First-principles data

[r2SCAN meta-GGA] Ca2HfS4 (space group I4/mmm): hole mass (harmonic mean over directions) = 0.710 m_e
[DFT-LDA] SnSi5C6 (space group P3m1): hole mass (harmonic mean over directions) = 0.622 m_e
[rVV10] Au4H4Se3S (space group Cm): hole mass (harmonic mean over directions) = 0.376 m_e, shear modulus (Hill average) = 3.09 GPa, Young's modulus (Hill average) = 8.84 GPa, highest zone-centre vibration of the computed cell = 2438 cm⁻¹, Poisson's ratio (Hill average) = 0.428
[MGGAC] ordered Cs1.5K0.5PtH2 (space group P-4m2): hole mass (harmonic mean over directions) = 2.864 m_e
[GGA-PBEsol] MgAg2GeSe4 (space group I-4): hole mass (harmonic mean over directions) = 0.185 m_e, shear modulus (Hill average) = 14.52 GPa, Young's modulus (Hill average) = 40.01 GPa, elastic constant C11 = 66.68 GPa, elastic constant C12 = 48.86 GPa
[rVV10] ordered Sr0.5Ca0.5ScNO (space group Pm) (remark: doubtful): hole mass (harmonic mean over directions) = 1.479 m_e
[TASK] Mg2SeTe (space group R-3m): hole mass (harmonic mean over directions) = 0.380 m_e
[r2SCAN meta-GGA] Sr2AuO2Br (space group R-3m) (remark: doubtful): hole mass (harmonic mean over directions) = 6.385 m_e
[r²SCAN+D3(BJ)-ATM] In2ScAlAs4 (space group R3m): hole mass (harmonic mean over directions) = 0.309 m_e
[r²SCAN+rVV10] Ga2Si4O11 (space group P-1) (remark: doubtful): hole mass (harmonic mean over directions) = 5.712 m_e
[r2SCAN meta-GGA] Na2TeBr3Cl3 (space group Cm): hole mass (harmonic mean over directions) = 2.767 m_e
[rev-vdW-DF2] ordered CaGeTe0.5Se1.5 (space group Pm): hole mass (harmonic mean over directions) = 0.459 m_e, energy of mixing from CaGeTe2 and CaGeSe2 in the R-3m structure = 16.61 meV/atom
[r²SCAN+D3(BJ)] Ga5AlP3As3 (space group P3m1): hole mass (harmonic mean over directions) = 0.221 m_e
[optB88-vdW] GaAsSSe3 (space group P1) (remark: doubtful): hole mass (harmonic mean over directions) = 0.330 m_e
[MS0] KLiBe2As2 (space group P-3m1): hole mass (harmonic mean over directions) = 0.387 m_e
[GGA-PBEsol] Sr2ScBiO6 (space group I4/m) (remark: doubtful): hole mass (harmonic mean over directions) = 2.358 m_e